Calculated properties

- TaYBr8 (P2, monoclinic): PBE+D3(BJ) electron band mass 1.69 m_e
- Sn3ZrS8 (P2/m, monoclinic), nanosheet, 1 layer: PBE+D3(BJ) ionization potential (IP) 6.59 eV
- Li2O (lithium oxide) (Fm-3m, cubic), (111) face, 5.3 Å film: DFT (PBE) ionization potential (IP) 3.94 eV
- VTiSi4 (F222, orthorhombic), (110) face, 8.1 Å film: DFT (PBE) average nearest-neighbor distance 2.471 Å, vertical distance between the film's topmost and bottommost nuclei 7.104 Å, minimum atomic pair distance r_min 2.418 Å
- In2SbBi, Si atom occupying a Bi lattice site (site 2 of 3) in a sheet, 1 in 6: DFT (PBEsol) unit-cell parameter a 4.738 Å, thickness between the outermost atoms 13.42 Å, ⟨d⟩ from the doped site to its 4 NNs 2.829 Å, relative change in area per atom -1.344 %
- fcc titanium, neutral Ti self-interstitial, 27-atom cell: DFT (r2SCAN) largest host-atom relaxation distance 0.310 Å
- BaSi (Cmcm), (100) surface, 9.9 Å film: r²SCAN+SOC calculated energy band gap 0.00 eV
- PtMg2O4 (Imma, orthorhombic), Sb atom occupying a Mg lattice site (4-fold site), 1 in 8: DFT (LDA) (remark: doubtful) energy of substitution 4.81 eV
- WN (P63/mmc), Sn substituting for W (site 1 of 2), 1 in 16: PET-OMat-S (machine-learned potential) energy of substitution 3.90 eV
- Sc5MnAl2C2 (I4/mmm): MACE-MPA-0 (machine-learned potential) formation energy -0.50 eV per atom
- AlH3 (Pnnm), (010) surface, 11.0 Å film: DFT (PBEsol) surface energy per unit area 0.52 J m-2
- ZrGeO4, (001) film, about 11 Å thick, with S for the outermost O: HSE06@PBE calculated energy band gap 2.35 eV
- NbTa2Si6 (C222, orthorhombic), (001) face, 19.7 Å film: WC mean density of states in a window of roughly ±0.2 eV centred on EF 0.560 states/eV per atom
- GeSiO4 (P21/c), (010) surface, 4.4 Å film: PBE0+D3(BJ) calculated minimum direct band gap 5.585 eV
- WNbCN (P3m1, trigonal), Ti atom occupying a Nb lattice site (site 3 of 3), 11.1% Ti: DFT (PBE) mean density of states in a window of roughly ±0.4 eV centred on EF 0.439 states/eV per atom
- ZrVCN (P3m1, trigonal): DFT (PBE) mean density of states in a window of roughly ±0.4 eV centred on EF 0.639 states/eV per atom, spin polarization near the Fermi level 0.61 %, largest local spin magnetic moment μ_spin 0.357 μ_B